Simulation summary

compound, space group, case, functional, remark, "initial-state Zn 2p BE shift vs. pristine bulk (one atom, 3.1 Å from defect center) [eV]", "initial-state contribution to the Ga 2p XPS binding-energy shift from the pristine crystal, averaged over 2 atoms 3.1 Å from the defect centre [eV]", "initial-state contribution to the Zn 2p XPS binding-energy shift from the pristine crystal, averaged over 2 atoms 3.2 Å from the defect centre [eV]", "initial-state contribution to the Ga 2p XPS binding-energy shift from the pristine crystal, averaged over 4 atoms 3.3 Å from the defect centre [eV]", "initial-state contribution to the In 3d XPS binding-energy shift from the pristine crystal, averaged over 2 atoms 3.5 Å from the defect centre [eV]"
InGaZnO4, P2/m, "vacancy of Zn, Ga and Zn ordered in rows, charge -2", DFT (r2SCAN), "such values missed their lab check, which had only other elements", -0.89, -0.95, -0.72, -0.77, -0.67